[RPBE//PBE0-D3(BJ)] gas-phase reaction Al(CH3)2Br → Al(CH3)Br + CH3 (remark: not checked against measurements): ΔH_r(T = 298 K) = 302.8 kJ/mol
[ωB97M-V//ωB97X-D3(BJ)] the gas-phase reaction MoF6 + SiH3NHSiH3 → Mo(N(SiH3)2)F5 + HF, second reactant: a molecular model of an imide bridge; surface modeled: silicon nitride (remark: not checked against measurements): enthalpy barrier at 298 K with respect to the free reactants on the singlet potential energy surface = 79.8 kJ/mol
[r2SCAN+rVV10] vacancy-compensated Ca-doped Hf₀.₅Zr₀.₅O₂ in the antipolar Pbca structure, 3.12% Ca on cation sites, 1.56% V_O on O sites, epitaxial constraint: polar phase (001), biaxial strain -1%, orientation of lowest energy for this phase, 1 SQS, Zr₁₆Hf₁₅CaO₆₃: volume per cation = 33.19 Å3, half the trace of the in-plane stress tensor (tensile positive) = -3.2 GPa
[r2SCAN on HSE06 geometries] zinc-blende GaAs (space group F-43m), N on As's site next to a vacancy of As, charge 0, spin 1/2, about C1 symmetry, nucleus: Ga with 1 N at 2.04 Å and 3 As at 2.49 to 2.50 Å, 3.41 Å from the atom with the most spin (remark: this charge is never the stable one): atomic spin population (Voronoi partitioning) = 0.015 electrons
[r2SCAN+rVV10] one rhodium atom on a suspended hexagonal BN single layer with one nitrogen monovacancy, initial adsorption site, atom arriving from below: Q_B(Rh) = -0.76 e, Rh magnetic moment (Hirshfeld) = 0.00 Bohr magnetons, total magnetisation = 0 Bohr magnetons, d_min(Rh–B) = 1.95 Å
[ωB97M-V/SMD//B3LYP-D4 with 12 explicit outer waters] [CuF₃]2− in water, T-shaped, singlet (remark: a species may have a lower form): sum of IAO charges on the outer-shell water molecules = -0.63 e
[rev-vdW-DF2] (101) surface of α-cristobalite SiO₂ with a single-silanol density of 4.9 nm⁻², ordered monolayer of the silanetriol C12H25F3O3Si (O-H* + R-Si(OH)3 → O-Si(OH)2R* + H2O, R = 12,12,12-trifluorododecyl), 1-molecule cell, 2.45 molecules/nm² (remark: this kind of calculation missed its lab check; the silanes aren't cross-linked): monolayer thickness d between the uppermost atoms of the uncoated substrate and of the molecules, neglecting H = 10.1 Å
[r2SCAN+rVV10] Al1 As4 In3 (space group P4̄3m), chlorine interstitial defect (Clᵢ), alloy with an ordered atomic arrangement: Bader charge of the Cl atom in charge state +1 = -0.72 e, Bader charge of the Cl atom in charge state -1 = -0.86 e
[transition-state theory on optB88-vdW//r2SCAN+rVV10] Cu₂O(100) with bridging OH at an areal density of 5.6/nm², standing in for copper's native oxide, reaction O-[C4H12NSi]* + Ru(EtCp)2 → O-Ru(EtCp)* + [C4H12NSi]EtCp (Ru(EtCp)2 = bis(ethylcyclopentadienyl)ruthenium) at a full inhibitor layer of bis(dimethylamino)dimethylsilane (bound by SiMe2(NMe2)2 + H* → SiC4H12N* + C2H7N; 1.4 per nm²), 1.43 nm² surface unit cell, gas-phase pressure of 10 Pa (remark: not checked against measurements; from a constrained structure, not a true saddle; with estimated vibrations): log10 k_fwd (k_fwd in s⁻¹, adsorbed reactant) at 250 °C = -29.1
[r2SCAN+rVV10] pristine molybdenum (110) substrate, surface Mo atom (bonded to 10 Mo, and to Ga of the adsorbate; 0.1 Å below the adsorbate-free surface's top heavy atom; one of 3 alike) beside reacted GaEt3 (split into C4H10Ga (on Mo) and C2H5 (on Mo)), adsorption density 0.89 nm⁻² (remark: other products may be lower): smallest bond length d(Mo–Mo) = 2.62 Å, maximum bond distance r_max(Mo–Mo) = 3.28 Å, substrate–adsorbate bond distance d(Mo–Ga) = 2.65 Å
[HSE06 ΔSCF on r2SCAN+rVV10 geometries] ZnO(0001) (wurtzite, hydroxylated, 5.6 bridging OH/nm²), surface Zn atom (bonded to 4 O, and to Cl of the adsorbate; 1.2 Å below the adsorbate-free surface's top heavy atom) beside reacted BCl3 (split into BCl (on O) and 2 × Cl (on Zn)), adsorption density 0.92 nm⁻² (remark: its lab check passed, but had no case like this; the slab has an unscreened polarization field; the slab's own field lowers the top's lines by roughly 0.2 eV against the substrate's; its calibration, in a metal, may not carry over; other products may be lower): Zn 2p3/2 core-electron binding energy (CEBE) from the adsorbate-free substrate's vacuum level on a scale anchored to one measured line = 1024.29 eV
[RPBE-D3//r2SCAN+rVV10] acetylacetone (enol) adsorbed on chlorinated monoclinic HfO2(-111), with 2.3 terminal Cl and 6.9 bridging Cl per nm², coverage 0.76 per nm², intact (remark: not checked against measurements): ΔE_ads (negative means binding) = -0.49 eV
[DFT (r2SCAN)] amorphous InGaZnO4 of low density (4.75 g/cm³), O atom (bonded to 1 In, 1 Ga and 2 Zn; 2.68 Å from the defect) at an O vacancy holding one H (charge +1; as H on metal; the missing O was bonded to 1 In, 1 Ga and 2 Zn; nearest metals Zn at 1.7 Å, Zn at 1.9 Å, Ga at 2.2 Å, In at 2.5 Å and Zn at 3.1 Å) (remark: not checked against measurements; a learned potential made the glass; without the cell's charged background, about 0.2 eV higher per unit of positive charge; with the core hole its sign may differ): initial-state O 1s core-level binding energy shift relative to the O average in the defect-free film = 0.09 eV, O 1s BE shift (initial state only, same atom, defective minus pristine) = 0.03 eV
[DFT (r2SCAN)] W (space group Im3̄m), shear plane (001), shear direction [100], remaining stresses zero: W–W distance for the most elongated W–W neighbor pair under 17.5% shear strain = 2.925 Å, W–W distance for the most elongated W–W neighbor pair under 21% shear strain = 2.965 Å, W–W distance for the most elongated W–W neighbor pair under 23.7% shear strain = 2.997 Å, W–W distance for the most elongated W–W neighbor pair under 24.5% shear strain = 3.006 Å, W–W distance for the most elongated W–W neighbor pair under 25.4% shear strain = 3.017 Å, W–W distance for the most elongated W–W neighbor pair under 26.2% shear strain = 3.029 Å
[transition-state theory with Eckart tunneling on ωB97M-V//ωB97X-D3(BJ)] protolytic elimination of CH₃CHCH₂ from Co(CH₂CHCH₂)(CO)₃ + HCOOH to form Co(HCOO)(CO)₃ in the gas phase (remark: this method missed its lab check on rates; needs a change of spin, so may be far slower): log_10(reactive collisions/total collisions) at 100 °C for the triplet path in the high-P limit = -12.2, log_10(reactive collisions/total collisions) at 200 °C for the triplet path in the high-P limit = -10.4, log_10(reactive collisions/total collisions) at 300 °C for the triplet path in the high-P limit = -9.2, log_10(reactive collisions/total collisions) at 400 °C for the triplet path in the high-P limit = -8.3
[ωB97M-V//ωB97X-D3(BJ)] gaseous ZrF3(PH3), name: trifluoro(phosphine)zirconium (remark: not checked against measurements): ionization energy (adiabatic) = 6.20 eV
[hybrid DFT (HSE06)] wurtzite ZnO with Sn on 4.17% of the cation sites and compensating vacancies on 4.17% of the cation sites, stress-free, one quasi-random Zn44Sn2O48 cell, single domain (remark: not checked against measurements): piezoelectric stress constant e33 = 1.78 C/m2, piezoelectric stress constant e31 = -0.35 C/m2, piezoelectric stress constant e15 = -0.39 C/m2, e31,f piezoelectric coefficient of a substrate-clamped film = -1.40 C/m2
[transition-state theory on rev-vdW-DF2//r2SCAN+rVV10] amorphous Al2O3 with 7.2 OH per nm², carrying the product of MoCl5 → MoCl4* + Cl* (with one of the surface's O pulled off it and onto the Mo in the product's settled form, so that the unit has no bond to the surface), reaction MoOCl4* + H2 → MoHCl4(OH)*, 1.11 nm² surface unit cell, gas-phase pressure of 10 Pa (remark: not checked against measurements; one patch of a glass that a learned potential made; the precursor's own reaction is doubtful; the product can fall back, so it assumes a further step that takes 1 s; the slab has a lower form; with estimated vibrations): log10 of the net rate per site in s⁻¹ at 150 °C, ignoring competing reactions = -23.0, log10 of the net rate per site in s⁻¹ at 250 °C, ignoring competing reactions = -20.8, log10 of the net rate per site in s⁻¹ at 350 °C, ignoring competing reactions = -19.3, log10 of the net rate per site in s⁻¹ at 450 °C, ignoring competing reactions = -18.3
[DD-PBE0 on HSE06 geometries] α-GaN, gallium antisite on the nitrogen site (GaN), charge +1, spin 3/2, about C3v symmetry, nucleus: Ga with 4 N at 1.92 to 1.96 Å, 4.94 Å from the atom with the most spin, mean of 3 alike: e²qQ/h for ⁶⁹Ga = -10.7 MHz, atomic spin population (Voronoi partitioning) = 0.008 electrons
[DD-PBE0 on HSE06 geometries] Si2N2O (space group Cmc21), Al on Si's site next to a vacancy of N, charge +1, spin 1/2, about C1 symmetry, nucleus: Si with 1 O at 1.59 Å and 2 N at 1.69 Å, 3.12 Å from the atom with the most spin (remark: this charge is never the stable one; not fully relaxed): atomic spin population (Voronoi partitioning) = 0.278 electrons
[LAK on r2SCAN geometries] amorphous In-Ga-Zn oxide (In:Ga:Zn = 5:1:3), Ga atom (neighbours O at 1.89, 1.91, 2.00 and 2.03 Å; H at 1.73 Å; nearest metal In at 3.08 Å; 1.73 Å from the defect) at an O vacancy holding two H (charge +2; as one H on metal and a hydroxyl; the missing O was bonded to 3 In and 1 Ga; nearest metals Ga at 1.8 Å, In at 2.3 Å, In at 2.3 Å, In at 2.3 Å and In at 3.5 Å) (remark: such values missed their lab check; a learned potential made the glass): ⁷¹Ga quadrupole coupling C_Q (eQV_zz/h) = -24.9 MHz, quadrupolar asymmetry parameter η_Q = 0.76
[LC-ωPBE-D3(BJ)/SMD//B3LYP-D4] the aqueous cleavage of the Si-O bond of Si(CH2Cl)(OH)2-OSiH3 (a cluster model of a low-k film or a silane's monolayer) by HF, 3 further explicit waters, etchant at 1 mol/L, associative path (remark: this method missed its lab check; in ωB97M-V/SMD it lies below a neighboring minimum, so is no barrier from that side): G(TS2) − G(separated reactants) for H transfer at 25 °C = 45.6 kJ/mol, Gibbs free energy of TS3 (Si-O bond cleavage) relative to the separated reactants at 25 °C = 47.3 kJ/mol
[r2SCAN+rVV10//rev-vdW-DF2] reaction Ir(chd)* + O* → Ir* + cyclo[CH(O)CHCH2CH2CHCH]* on Ir(211), chd: 1,3-cyclohexadiene (remark: the same calculation in rev-vdW-DF2 missed its lab check; the barrier may be far too high, as the path may not begin at the reactant's lowest pose): energy barrier measured from the isolated adsorbed reactants = 3.88 eV
[PBE0-D3(BJ)/SMD//B3LYP-D4] aqueous cleavage of the Ge-S bond of Ge(OH)3-SGeH3 (a cluster model of sulfur-passivated germanium) by H2O2 (keeping its O-O bond), explicit solvation by 3 further H2O, 1 mol dm⁻³ etchant, by an associative mechanism (remark: this method missed its lab check): relative Gibbs energy of the pre-reactive complex (25 °C, separated reactants as zero) = 13.8 kJ/mol, Gibbs free energy of the first transition state (Ge-O bond formation and 2 H transfers) relative to the separated reactants at 25 °C = 67.8 kJ/mol, free energy of intermediate 1 (adduct) at 25 °C with respect to the separated reactants = 57.0 kJ/mol, G(TS2) − G(separated reactants) for H transfer at 25 °C = 97.5 kJ/mol, Gibbs free energy of the second intermediate (adduct) relative to the separated reactants at 25 °C = 90.2 kJ/mol, Gibbs free energy of TS3 (Ge-S bond cleavage) relative to the separated reactants at 25 °C = 91.9 kJ/mol
[r2SCAN-D4//ωB97X-D3(BJ)] gas-phase reaction MoCl5 + Si(O)(OSiH3)2 → Mo(OSiCl(OSiH3)2)Cl4, second reactant: a molecular model of a silanone, which is an Si=O; surface modeled: silica (remark: not checked against measurements): ΔH_r(T = 298 K) = -311.8 kJ/mol
[PBE0-D3(BJ)//ωB97X-D3(BJ)] homogeneous gas reaction in which Ti(CH₃)Cl₃ and BH₃ swap ligands to yield TiHCl₃ and BH₂CH₃ (remark: not checked against measurements; the saddle lies below the separated products; part of the path wasn't followed, so the barrier may be higher): enthalpy of activation at 298 K measured from the separated reactants along the singlet path = -0.4 kJ/mol
[r2SCAN+rVV10] a parallel bilayer of SnS2 on GaS with its upper layer shifted 7/12 of the cell's long diagonal from AbbA AbC stacking, sites lettered from the bottom, anions in capitals, strained to a common lattice, AbbA BcA is at 1/3 (remark: not checked against measurements): E − E(AbbA BcA) = 10.71 meV per unit cell, vertical separation between the closest atomic planes of neighboring layers = 3.214 Å, electrostatic potential difference (vacuum above minus vacuum below) = -3.6 mV
[r2SCAN+rVV10] aniline adsorbed on hydroxylated anatase TiO2(001), with 4.7 terminal OH per nm², intact molecule, surface coverage 0.78 nm^-2 (remark: the real surface's reconstruction is left out): shortest bond from adsorbate N to surface Ti = 2.30 Å, largest adsorption-induced change in C-N bond length = 0.042 Å
[r2SCAN with half a core hole] amorphous indium gallium zinc oxide with an atomic ratio of In:Ga:Zn = 3:1:2, O atom (neighbours In at 2.09 Å (which has 5 O), In at 2.16 Å (6 O), In at 2.19 Å (6 O); 3.59 Å from the defect) at an O vacancy (charge +2; the missing O was bonded to 2 In and 1 Ga; nearest metals Ga at 2.4 Å, In at 2.6 Å, Ga at 3.2 Å, In at 3.3 Å and Zn at 3.4 Å), convolved with a 1 eV broadening function, energies calibrated on the observed peak of ZnO (remark: not checked against measurements; a learned potential made the glass): oxygen K-edge photoabsorption cross section at peak 1 of 2 = 1.12 Mb, peak absorption cross section at the oxygen K edge (2nd peak out of 2) = 0.95 Mb
[HSE06 ΔSCF on r2SCAN geometries] beta-Si₃N₄, oxygen–carbon defect pair (ON–CSi), charge -1, on the N site with 3 Si at 1.73 to 1.74 Å, atom: C with 3 N at 1.51 to 1.54 Å and 1 Si at 1.95 Å, part of the defect (remark: such values missed their lab check): C 1s BE shift referenced to the carbon-on-silicon defect with charge 0 = -4.13 eV
[CCSD(T)//PBE0-D3(BJ)] gas-phase reaction AsH2(OEt) → AsH2(OH) + C2H4 (remark: not checked against measurements): 298 K reaction enthalpy = 64.9 kJ/mol
[transition-state theory on rev-vdW-DF2//r2SCAN+rVV10] Si(110) at 1 ML H coverage (one H on every top-layer Si), Si2H6 adsorbed, 1.25 nm² surface unit cell, gas-phase pressure of 10 Pa (remark: not checked against measurements): log10 of the fractional coverage of physisorbed or chemisorbed intact molecules in equilibrium with the gas at 250 °C, not counting reactions = -9.0